Computed values

Crystal & Space group & Case & Theory & Remark & Result \\
\hline
CoSe$_{2}$ & Fd$\bar{3}$m, No. 227 & - & v2-sregTM & - & density of states within about 0.4 eV of the Fermi energy 0.621 states/eV per atom \\
rock-salt ZrC & Fm-3m & Pb substituting for Zr, 1 in 16 & hybrid DFT (HSE06) & - & density of states within about 0.4 eV of the Fermi energy 0.138 states/eV per atom \\
Fe2Co2Ge & R-3m & (0001) surface, 4.1 Å film & hybrid DFT (HSE06) & - & density of states within about 0.2 eV of the Fermi energy 0.439 states/eV per atom; spin polarization P close to the Fermi level -52.71 %; maximum local spin moment 3.371 Bohr magnetons \\
CsCl-type CoGa & - & substitutional Pd impurity at the Co site, 1 in 16 & DFT-PBEsol & - & density of states within about 0.4 eV of the Fermi energy 0.601 states/eV per atom; spin polarization P close to the Fermi level 10.03 %; net magnetic moment of the simulation cell (spin only) 2.499 Bohr magnetons; maximum local spin moment 0.207 Bohr magnetons \\
In$_{2}$Au$_{4}$SbBi & I4/mmm, No. 139 & neutral Au-on-Sb antisite defect, 32-atom cell, from the pure elements & r2SCAN-L & doubtful: it includes the strain energy of another functional's geometry & formation energy 0.3 eV \\
2H-MoSe2 & P63/mmc & V substituting for Mo, 25% V & DFT (LDA) & doubtful: the moment doesn't fit the electron count, so bands are partly filled on this k-mesh & net magnetic moment of the simulation cell (spin only) 0.744 Bohr magnetons; maximum local spin moment 0.680 Bohr magnetons \\
FrK$_{2}$NbO$_{4}$ (100) & I$\bar{4}$2m, No. 121 & 6.5 Å film & hybrid DFT (HSE06) & - & valence band maximum below the vacuum level 5.8 eV \\
IrPtGe$_{4}$ & I4$_{1}$/amd, No. 141 & - & hybrid DFT (HSE06) & - & calculated E$_{gap}$ 0.0 eV \\